Relaxed structures from a DFT study of these cases:
- an O vacancy with added H near the interface of amorphous Al2O3 on ZnO(11-20)
- an O vacancy near the interface of amorphous Al2O3 on ZnO(11-20)

They can include metastable forms and reference structures, such as a clean host or a free molecule. Learned potentials proposed many of the starting structures, and made any amorphous part.

A periodic cell (Al50HO138Zn64, charge +3), relaxed in r2SCAN:
253
Lattice="11.2082 0 0 0 10.4233 0 0 0 24.4161" pbc="T T T"
Zn 7.533 2.709 0.252
O 3.898 7.181 0.527
O 9.645 1.794 0.555
Zn 3.801 5.178 0.614
O 7.539 10.083 0.611
Zn 9.53 10.254 0.603
O 7.54 4.631 0.654
O 3.763 2.115 0.838
Zn 1.836 2.639 0.757
O 1.833 4.642 0.757
Zn 1.964 7.947 0.805
O 1.977 9.85 0.781
O 9.428 7.325 0.866
Zn 7.595 7.987 0.873
Zn 3.721 0.107 0.957
Zn 9.271 5.298 0.99
O 6.713 2.104 2.184
Zn 10.328 2.544 2.243
Zn 6.629 5.211 2.227
Zn 1.019 0 2.341
Zn 6.709 0.151 2.329
O 4.72 4.664 2.268
Zn 4.801 7.813 2.269
O 4.864 9.804 2.336
O 10.368 9.801 2.34
O 1.019 1.987 2.361
Zn 4.87 2.698 2.389
O 10.393 4.541 2.38
O 1.099 7.197 2.447
O 6.655 7.205 2.382
Zn 1.022 5.243 2.482
Zn 10.458 7.847 2.454
Zn 7.607 2.633 3.843
O 3.9 1.966 3.94
O 9.466 1.972 3.922
Zn 2.022 2.568 3.949
O 7.578 4.605 3.903
Zn 3.877 5.229 3.945
O 3.897 7.206 3.928
O 7.606 9.792 3.909
O 2.03 4.548 3.992
Zn 9.45 5.178 4.004
O 9.474 7.159 4.023
Zn 2.036 7.843 4.031
Zn 7.606 7.807 3.983
O 2.021 9.811 3.97
Zn 3.899 10.405 3.958
Zn 9.469 10.418 3.963
O 6.714 1.954 5.508
Zn 4.847 2.581 5.542
Zn 10.434 2.562 5.519
Zn 6.695 5.189 5.534
Zn 6.708 10.397 5.545
O 1.093 1.942 5.582
O 10.438 4.541 5.595
O 4.828 4.561 5.551
Zn 1.093 5.173 5.589
O 1.095 7.151 5.64
O 6.699 7.165 5.627
Zn 4.835 7.785 5.558
Zn 10.433 7.779 5.61
O 4.844 9.759 5.56
O 10.427 9.757 5.578
Zn 1.084 10.39 5.579
Zn 7.669 2.55 7.102
O 7.66 4.53 7.146
O 3.925 1.929 7.175
O 9.536 1.922 7.182
Zn 2.058 2.545 7.167
O 2.06 4.523 7.189
Zn 9.522 5.148 7.206
Zn 3.922 5.157 7.175
O 3.919 7.135 7.215
Zn 2.053 7.763 7.224
Zn 7.653 7.772 7.215
O 2.041 9.735 7.196
O 7.653 9.744 7.171
Zn 3.908 10.373 7.154
Zn 9.515 10.367 7.198
O 9.518 7.126 7.259
Zn 4.916 2.548 8.735
Zn 6.75 5.163 8.736
O 1.145 1.898 8.828
O 6.774 1.904 8.764
Zn 10.493 2.533 8.756
O 4.891 4.527 8.804
Zn 1.13 5.136 8.768
Zn 4.89 7.749 8.795
Zn 10.466 7.738 8.831
O 4.871 9.717 8.758
Zn 1.103 10.344 8.789
Zn 6.734 10.349 8.785
O 10.475 4.514 8.857
O 1.129 7.111 8.906
O 6.762 7.137 8.909
O 10.448 9.711 8.85
Zn 7.724 2.515 10.325
O 2.144 4.455 10.339
Zn 3.929 10.347 10.331
O 4.042 1.906 10.389
O 9.609 1.902 10.445
Zn 2.177 2.456 10.374
O 7.676 4.5 10.354
Zn 4.001 5.117 10.421
Zn 2.171 7.746 10.403
O 2.052 9.698 10.406
O 7.682 9.732 10.421
Zn 9.54 5.091 10.457
O 4.003 7.092 10.478
O 9.554 7.081 10.534
Zn 7.698 7.773 10.488
Zn 9.55 10.336 10.46
Zn 10.683 2.464 11.948
Zn 1.284 4.924 11.942
O 4.908 9.684 11.905
O 6.812 1.884 12.036
Zn 6.755 5.099 11.961
Zn 10.585 7.763 11.977
O 1.334 1.869 12.123
Zn 4.889 2.51 12.05
Zn 4.903 7.703 12.122
Zn 6.775 10.238 12.115
Zn 1.251 10.318 12.104
O 4.886 4.536 12.17
O 10.546 4.477 12.16
O 10.546 9.716 12.165
O 1.197 7.014 12.304
O 6.823 7.05 12.343
O 8.01 4.266 13.189
O 8.185 9.225 13.176
O 2.642 9.425 13.23
O 3.753 1.6 13.369
O 9.31 1.654 13.398
Al 7.732 2.547 13.405
O 2.456 4.217 13.416
O 3.724 6.814 13.492
Al 4.171 10.31 13.483
Al 2.243 7.785 13.575
Al 2.22 2.417 13.747
Al 9.628 4.83 13.702
Al 4.007 5.052 13.717
H 0.805 5.806 13.666
Al 7.833 7.601 13.714
Al 9.534 10.245 13.694
O 9.541 6.795 13.754
O 5.655 10.006 14.326
O 0.612 2.861 14.403
O 0.334 5.496 14.464
O 11.035 0.242 14.581
O 6.838 2.027 14.81
Al 10.413 1.983 14.871
O 0.989 8.15 14.901
O 4.932 4.29 15.001
Al 10.861 7.026 15.045
O 9.583 3.764 15.133
Al 6.837 0.275 15.365
Al 1.393 4.259 15.412
O 7.48 7.27 15.409
O 8.612 10.34 15.432
O 2.436 0.282 15.702
Al 0.945 9.868 15.694
O 2.57 2.916 15.774
O 2.763 5.496 15.811
Al 6.144 3.205 15.954
O 4.916 7.721 16.313
O 6.958 4.807 16.41
Al 3.747 4.085 16.515
Al 6.143 6.401 16.54
O 10.143 1.807 16.612
O 10.178 6.709 16.576
Al 3.197 1.42 16.847
Al 10.037 3.556 16.845
Al 8.579 7.383 16.817
O 4.716 2.569 16.902
O 0.386 4.42 16.912
Al 3.458 6.754 17.02
O 6.362 10.415 17.026
Al 9.439 0.127 17.073
O 11.094 9.708 17.166
O 7.293 2.587 17.338
O 4.714 5.465 17.492
Al 5.039 9.108 17.636
O 1.754 6.892 17.741
O 8.766 8.85 17.75
O 3.941 0.03 17.86
O 7.262 6.862 17.942
Al 7.497 4.221 17.975
Al 0.258 5.948 18.037
O 9.25 4.446 18.175
Al 6.987 1.146 18.282
O 2.133 1.548 18.389
O 2.957 4.017 18.408
O 3.95 7.857 18.485
O 8.679 0.73 18.619
Al 11.104 9.027 18.839
Al 1.431 3.05 19.04
Al 4.546 4.525 19.044
Al 7.588 8.312 18.994
O 10.655 7.28 19.104
Al 2.831 0.143 19.213
Al 2.41 7.703 19.199
O 6.129 9.254 19.186
O 6.284 4.134 19.258
O 1.63 9.257 19.286
O 10.922 2.445 19.356
O 0.564 4.779 19.445
Al 10.037 3.978 19.8
O 6.293 1.496 19.973
Al 9.711 1.284 20.06
O 8.659 2.823 20.241
O 10.396 9.96 20.157
O 2.123 6.707 20.527
O 8.144 7.785 20.541
Al 5.681 10.322 20.547
Al 6.996 3.124 20.611
O 4.075 4.82 20.707
Al 9.776 7 20.685
O 3.886 10.33 20.681
O 1.908 3.09 20.793
Al 2.191 4.904 20.767
O 9.527 5.258 20.934
O 6.824 4.436 21.801
O 11.012 7.718 21.767
O 10.114 1.195 21.918
O 6.632 9.673 21.878
Al 10.861 9.946 21.945
O 1.362 0.213 21.99
Al 5.213 5.125 22.07
O 5.412 6.883 22.138
Al 1.662 2.019 22.158
Al 1.549 7.172 22.2
Al 7.067 7.81 22.171
O 1.744 5.333 22.412
Al 3.1 10.149 22.38
Al 8.644 4.975 22.557
O 2.892 8.315 22.563
O 3.288 1.605 22.717
O 8.475 6.826 22.781
O 8.741 3.289 23.017
Al 10.097 2.288 23.327
O 0.654 2.795 23.427
O 4.549 4.203 23.449
Al 4.544 7.952 23.435
O 10.132 9.277 23.445
O 6.111 1.607 23.613
O 10.245 5.33 23.633
Al 10.172 7.429 23.594
O 4.497 9.838 23.587
Al 6.338 10.192 23.64
Al 4.539 2.427 23.669
Al 0.779 5.138 23.831
O 6.357 8.255 23.842
O 0.806 7.041 23.947

A periodic cell (Al50HO138Zn64, charge +3), relaxed in r2SCAN:
253
Lattice="11.2082 0 0 0 10.4233 0 0 0 24.4161" pbc="T T T"
Zn 7.528 2.692 0.255
O 3.889 7.164 0.533
O 9.628 1.781 0.557
O 7.538 4.63 0.621
Zn 3.793 5.163 0.628
O 7.533 10.066 0.594
Zn 9.526 10.238 0.596
O 3.76 2.098 0.843
Zn 1.834 2.627 0.763
O 1.824 4.628 0.762
Zn 1.958 7.938 0.802
O 1.969 9.842 0.76
O 9.425 7.312 0.865
Zn 7.592 7.977 0.869
Zn 3.714 0.09 0.962
Zn 9.265 5.289 1.009
O 6.716 2.107 2.167
Zn 10.332 2.54 2.24
Zn 6.631 5.205 2.212
Zn 6.709 0.153 2.313
O 4.721 4.659 2.276
Zn 4.802 7.809 2.273
O 4.866 9.802 2.334
O 10.373 9.797 2.324
Zn 1.024 10.419 2.334
O 1.022 1.984 2.371
Zn 4.869 2.694 2.393
O 10.396 4.537 2.384
O 1.103 7.193 2.445
O 6.655 7.198 2.374
Zn 1.026 5.239 2.499
Zn 10.463 7.844 2.451
Zn 7.614 2.642 3.833
Zn 9.477 0.001 3.948
O 3.908 1.975 3.948
O 9.471 1.978 3.917
O 7.581 4.613 3.892
O 3.903 7.212 3.93
O 7.614 9.798 3.88
Zn 2.028 2.578 3.959
O 2.035 4.557 4.011
Zn 3.884 5.235 3.961
Zn 9.455 5.185 4.014
O 9.482 7.165 4.017
Zn 2.043 7.848 4.032
Zn 7.613 7.812 3.968
O 2.029 9.818 3.957
Zn 3.905 10.413 3.961
O 6.721 1.976 5.495
Zn 10.448 2.58 5.509
Zn 6.704 5.202 5.534
O 10.446 9.771 5.548
Zn 6.715 10.419 5.511
O 1.108 1.962 5.597
Zn 4.852 2.602 5.554
O 4.832 4.581 5.571
O 10.449 4.557 5.595
Zn 1.109 5.186 5.626
O 1.112 7.165 5.64
O 6.707 7.177 5.605
Zn 4.845 7.802 5.561
Zn 10.45 7.793 5.602
O 4.854 9.778 5.56
Zn 1.101 10.409 5.574
Zn 7.683 2.579 7.088
O 7.677 9.768 7.116
O 9.548 1.943 7.167
O 3.941 1.959 7.189
Zn 2.071 2.576 7.187
O 2.07 4.552 7.234
O 7.667 4.557 7.152
Zn 3.933 5.188 7.205
Zn 9.537 5.174 7.214
O 3.938 7.167 7.218
O 9.536 7.151 7.247
Zn 2.069 7.791 7.227
Zn 7.673 7.795 7.182
O 2.059 9.767 7.184
Zn 3.922 10.402 7.158
Zn 9.541 10.387 7.17
Zn 10.519 2.576 8.728
Zn 6.75 5.188 8.748
Zn 6.739 10.399 8.7
O 6.78 1.952 8.753
Zn 4.917 2.592 8.759
O 4.885 4.569 8.849
O 10.499 4.55 8.847
Zn 4.902 7.791 8.8
Zn 10.511 7.753 8.816
O 10.495 9.731 8.795
O 4.882 9.765 8.77
Zn 1.142 10.395 8.787
O 1.176 1.954 8.865
Zn 1.17 5.156 8.855
O 1.17 7.138 8.896
O 6.77 7.162 8.856
Zn 7.748 2.604 10.295
O 7.711 9.742 10.296
O 9.6 1.919 10.383
O 4.054 1.966 10.422
Zn 2.192 2.567 10.422
O 7.693 4.576 10.378
Zn 2.197 7.772 10.416
Zn 7.742 7.782 10.401
O 2.092 9.735 10.383
Zn 3.945 10.405 10.353
Zn 9.569 10.363 10.38
O 2.135 4.554 10.488
Zn 9.582 5.112 10.476
Zn 4.011 5.169 10.486
O 4.059 7.148 10.497
O 9.596 7.113 10.519
Zn 10.737 2.385 11.86
Zn 6.776 10.409 11.873
O 6.837 1.999 12.013
Zn 10.633 7.833 11.961
O 4.947 9.772 11.951
O 1.382 1.858 12.137
Zn 4.891 2.562 12.093
O 10.586 4.375 12.069
Zn 1.239 5.112 12.142
Zn 6.863 5.136 12.057
Zn 4.944 7.769 12.135
O 10.537 9.808 12.084
Zn 1.286 10.316 12.083
O 4.954 4.585 12.239
O 1.265 7.156 12.194
O 6.902 7.132 12.296
O 8.013 9.545 13.123
O 8.17 4.277 13.243
O 2.66 9.442 13.229
O 3.767 1.639 13.424
O 9.348 1.658 13.386
Al 7.776 2.563 13.424
O 2.453 4.245 13.494
O 3.76 6.84 13.504
Al 7.93 7.861 13.537
Al 4.17 10.338 13.537
Al 2.261 7.79 13.556
Al 9.558 10.251 13.621
Al 4.021 5.08 13.749
O 9.658 7.497 13.749
Al 2.199 2.436 13.767
Al 9.923 4.444 13.755
O 0.506 2.894 14.323
O 0.119 5.45 14.361
O 5.522 9.921 14.528
O 11.052 0.175 14.568
O 6.779 2.02 14.766
Al 10.416 1.876 14.922
Al 10.888 7.019 14.947
O 1.101 8.081 14.947
O 4.895 4.306 15.073
O 9.5 3.541 15.238
Al 6.837 0.272 15.337
Al 1.313 4.353 15.283
O 7.462 7.562 15.274
H 6.529 7.894 15.445
O 8.63 10.397 15.451
O 2.424 0.242 15.723
O 2.463 2.907 15.742
Al 0.956 9.787 15.689
O 2.728 5.51 15.811
Al 6.078 3.161 15.953
O 5.056 7.611 16.329
Al 3.634 4.042 16.515
O 6.927 4.754 16.502
O 10.136 6.721 16.492
O 10.299 1.711 16.695
Al 8.585 7.432 16.764
Al 3.144 1.389 16.855
O 4.639 2.558 16.907
Al 10.11 3.456 16.895
O 0.381 4.426 16.882
Al 6.011 6.196 16.868
Al 3.385 6.743 16.992
O 6.388 10.338 17.019
Al 9.472 0.096 17.086
O 11.107 9.626 17.164
O 7.237 2.468 17.303
O 4.589 5.422 17.607
Al 5.054 9.121 17.612
O 1.722 6.852 17.764
O 8.774 8.851 17.753
O 3.96 0.041 17.879
O 7.282 6.894 17.899
Al 7.529 4.037 18.001
Al 0.22 5.912 18.012
O 9.256 4.359 18.178
Al 6.976 1.051 18.296
O 2.085 1.481 18.401
O 2.897 3.92 18.416
O 3.898 7.888 18.378
O 8.677 0.701 18.629
Al 11.101 8.975 18.839
Al 7.605 8.319 18.995
Al 1.401 2.985 19.058
Al 4.491 4.359 19.073
O 10.62 7.232 19.093
Al 2.821 0.096 19.216
O 6.26 4.047 19.245
Al 2.404 7.666 19.197
O 6.121 9.226 19.189
O 1.622 9.212 19.309
O 10.9 2.411 19.376
O 0.541 4.745 19.446
Al 10.026 3.947 19.821
O 6.279 1.446 19.983
Al 9.696 1.246 20.069
O 8.629 2.792 20.226
O 10.388 9.92 20.154
O 2.156 6.668 20.53
O 8.128 7.75 20.534
Al 6.976 3.073 20.641
Al 5.66 10.282 20.56
O 4.048 4.736 20.72
Al 9.759 6.961 20.688
O 3.87 10.284 20.689
O 1.878 3.048 20.805
Al 2.154 4.863 20.765
O 9.506 5.222 20.947
O 6.798 4.405 21.8
O 11.008 7.684 21.755
O 10.098 1.162 21.916
O 6.625 9.637 21.876
Al 10.853 9.912 21.94
O 1.35 0.18 21.995
Al 5.189 5.09 22.073
O 5.393 6.85 22.131
Al 1.648 1.981 22.173
Al 1.541 7.141 22.197
Al 7.054 7.777 22.172
O 1.706 5.303 22.405
Al 3.085 10.117 22.393
Al 8.63 4.949 22.581
O 2.881 8.283 22.569
O 3.278 1.574 22.721
O 8.47 6.804 22.776
O 8.725 3.252 22.997
Al 10.084 2.26 23.327
O 0.641 2.754 23.437
Al 4.535 7.924 23.44
O 10.121 9.25 23.437
O 4.531 4.18 23.459
O 6.1 1.584 23.595
O 10.23 5.301 23.643
Al 10.163 7.407 23.595
O 4.491 9.81 23.586
Al 6.328 10.167 23.635
Al 4.528 2.403 23.672
Al 0.765 5.127 23.843
O 6.347 8.223 23.839
O 0.796 7.021 23.946

A periodic cell (Al50HO138Zn64, charge +3), relaxed in r2SCAN:
253
Lattice="11.2082 0 0 0 10.4233 0 0 0 24.4161" pbc="T T T"
Zn 7.538 2.722 0.237
O 9.661 1.815 0.537
O 3.896 7.188 0.528
O 7.558 4.668 0.605
Zn 3.804 5.184 0.613
O 7.541 10.094 0.59
Zn 9.533 10.28 0.6
O 3.763 2.122 0.82
Zn 1.838 2.654 0.757
O 1.831 4.663 0.769
Zn 1.968 7.958 0.815
O 1.976 9.861 0.777
O 9.438 7.365 0.859
Zn 7.594 8.007 0.869
Zn 3.721 0.115 0.952
Zn 9.281 5.335 1.017
O 6.723 2.13 2.159
Zn 10.338 2.563 2.237
Zn 6.641 5.219 2.204
Zn 1.029 0.021 2.344
Zn 6.712 0.173 2.309
O 4.73 4.675 2.264
Zn 4.808 7.825 2.273
O 4.869 9.82 2.329
O 10.376 9.824 2.326
O 1.03 2.009 2.37
Zn 4.87 2.707 2.379
O 10.398 4.561 2.392
O 6.662 7.215 2.372
Zn 1.031 5.256 2.509
O 1.104 7.211 2.452
Zn 10.467 7.872 2.461
Zn 7.611 2.652 3.834
O 3.909 1.983 3.937
O 9.471 1.991 3.911
O 7.578 4.625 3.896
O 3.907 7.22 3.929
O 7.609 9.808 3.881
Zn 9.473 0.013 3.953
Zn 2.029 2.587 3.968
O 2.039 4.567 4.018
Zn 3.891 5.241 3.954
Zn 9.453 5.196 4.022
O 9.482 7.177 4.021
Zn 7.61 7.82 3.979
Zn 2.045 7.856 4.042
O 2.028 9.827 3.969
Zn 3.905 10.42 3.959
O 6.715 1.975 5.494
Zn 10.441 2.581 5.512
Zn 6.704 5.199 5.547
Zn 6.71 10.415 5.517
O 1.102 1.964 5.606
Zn 4.844 2.599 5.553
O 4.831 4.579 5.568
O 10.444 4.559 5.604
Zn 1.107 5.186 5.632
O 1.109 7.167 5.649
O 6.709 7.176 5.619
Zn 4.843 7.798 5.567
Zn 10.445 7.792 5.615
O 4.847 9.776 5.561
O 10.438 9.771 5.553
Zn 1.094 10.409 5.584
Zn 7.668 2.568 7.095
O 7.662 9.754 7.127
O 3.925 1.947 7.184
O 9.536 1.933 7.167
Zn 2.056 2.565 7.208
O 2.065 4.542 7.239
O 7.66 4.546 7.172
Zn 3.931 5.176 7.204
Zn 9.53 5.163 7.226
O 3.934 7.156 7.224
Zn 2.063 7.781 7.243
Zn 7.665 7.779 7.213
O 2.044 9.759 7.2
Zn 3.909 10.389 7.161
Zn 9.526 10.374 7.175
O 9.532 7.141 7.261
Zn 10.501 2.559 8.73
Zn 6.723 10.366 8.718
O 6.755 1.923 8.751
Zn 4.891 2.567 8.762
O 4.887 4.544 8.842
Zn 6.753 5.166 8.783
Zn 10.497 7.73 8.84
Zn 4.903 7.769 8.811
O 4.861 9.743 8.776
O 10.472 9.708 8.801
Zn 1.117 10.377 8.802
O 1.155 1.938 8.894
O 10.49 4.532 8.86
Zn 1.163 5.141 8.858
O 1.163 7.124 8.915
O 6.773 7.139 8.896
Zn 7.712 2.577 10.291
O 7.681 9.685 10.316
O 4.019 1.934 10.422
O 9.56 1.883 10.376
O 7.686 4.544 10.426
Zn 2.195 7.765 10.433
O 2.053 9.727 10.41
Zn 9.528 10.324 10.382
Zn 3.915 10.372 10.357
Zn 2.161 2.539 10.466
O 2.143 4.525 10.477
Zn 4.021 5.148 10.476
Zn 9.582 5.069 10.504
O 4.055 7.127 10.506
Zn 7.724 7.724 10.481
O 9.589 7.069 10.554
Zn 10.687 2.329 11.84
Zn 6.735 10.335 11.889
O 6.814 1.931 12.001
Zn 10.621 7.809 11.976
O 4.902 9.726 11.954
Zn 4.875 2.527 12.084
O 10.611 4.328 12.07
Zn 1.229 5.114 12.1
O 10.479 9.774 12.07
Zn 1.236 10.282 12.121
O 1.317 1.837 12.227
O 4.962 4.542 12.214
Zn 6.916 5.059 12.153
O 1.248 7.14 12.213
Zn 4.962 7.724 12.152
O 6.922 7.049 12.392
O 2.623 9.412 13.241
O 7.874 9.483 13.203
O 8.267 4.117 13.293
O 3.726 1.63 13.402
Al 7.78 2.425 13.399
O 9.346 1.543 13.465
O 2.395 4.234 13.468
O 3.755 6.79 13.476
Al 4.121 10.325 13.532
Al 2.271 7.75 13.574
Al 3.995 5.031 13.698
Al 7.825 7.804 13.743
Al 9.528 9.973 13.688
Al 2.183 2.452 13.794
Al 10.063 4.282 13.812
O 9.692 7.821 13.89
O 0.265 2.998 14.358
O 0.098 5.494 14.375
O 11.093 0.022 14.538
O 5.439 9.938 14.548
O 6.833 1.945 14.793
Al 10.481 1.645 14.875
O 4.87 4.23 14.992
Al 10.898 7.058 14.989
O 1.167 8.028 15.003
Al 6.827 0.168 15.318
Al 1.287 4.404 15.339
O 7.506 7.205 15.377
O 9.404 3.869 15.514
O 8.626 10.218 15.451
H 8.49 4.219 15.61
O 2.377 0.277 15.699
O 2.393 2.913 15.668
Al 0.99 9.71 15.72
O 2.718 5.501 15.802
Al 6.069 3.112 15.922
O 6.96 4.736 16.299
O 4.934 7.672 16.299
Al 3.651 4.039 16.46
Al 6.146 6.35 16.47
O 10.186 1.641 16.575
O 10.245 6.715 16.573
Al 3.158 1.356 16.84
O 4.604 2.505 16.818
Al 8.62 7.316 16.783
O 0.418 4.351 16.962
Al 3.455 6.727 17.003
O 6.388 10.382 17.026
Al 9.418 10.399 17.079
Al 10.178 3.306 17.161
O 11.096 9.598 17.173
O 7.22 2.587 17.34
O 4.715 5.408 17.438
Al 5.045 9.086 17.591
O 1.756 6.858 17.764
O 8.714 8.772 17.752
O 3.924 10.412 17.844
Al 7.467 4.251 17.935
O 7.291 6.721 17.9
Al 0.221 5.956 17.998
O 9.213 4.451 18.203
Al 6.999 1.119 18.255
O 2.946 3.987 18.344
O 2.117 1.526 18.392
O 3.961 7.819 18.458
O 8.694 0.715 18.578
Al 11.139 8.984 18.861
O 10.826 2.533 19.033
Al 1.427 3.083 18.954
Al 4.525 4.509 19.01
Al 7.543 8.194 18.969
O 10.635 7.266 19.125
Al 2.839 0.125 19.216
O 6.266 4.122 19.238
Al 2.434 7.67 19.199
O 6.117 9.182 19.168
O 1.655 9.228 19.301
O 0.543 4.801 19.462
Al 10.002 4.037 19.812
O 6.321 1.463 19.948
Al 9.724 1.298 19.985
O 10.425 9.991 20.123
O 8.685 2.811 20.241
O 2.127 6.702 20.541
O 8.113 7.739 20.53
Al 5.702 10.286 20.517
Al 7.004 3.112 20.589
O 1.798 3.069 20.745
O 4.028 4.786 20.676
Al 9.76 7 20.708
O 3.909 10.317 20.667
Al 2.127 4.897 20.766
O 9.516 5.263 20.981
O 10.217 1.274 21.837
O 6.802 4.417 21.782
O 11.009 7.741 21.763
O 6.641 9.659 21.865
Al 10.883 9.977 21.916
O 1.388 0.199 21.969
Al 5.187 5.11 22.038
Al 1.651 2.008 22.141
O 5.404 6.868 22.128
Al 1.548 7.18 22.201
Al 7.058 7.799 22.168
O 1.714 5.33 22.416
Al 3.12 10.15 22.365
Al 8.636 4.979 22.61
O 2.898 8.315 22.56
O 3.295 1.619 22.674
O 8.49 6.849 22.786
O 8.732 3.271 22.994
Al 10.118 2.31 23.309
O 0.677 2.783 23.435
O 4.532 4.209 23.433
Al 4.542 7.949 23.433
O 10.125 9.332 23.41
O 6.11 1.612 23.594
Al 4.536 2.432 23.649
Al 10.171 7.481 23.589
O 4.5 9.844 23.578
Al 6.337 10.197 23.623
O 10.239 5.314 23.659
O 6.351 8.252 23.834
Al 0.772 5.167 23.854
O 0.796 7.064 23.944
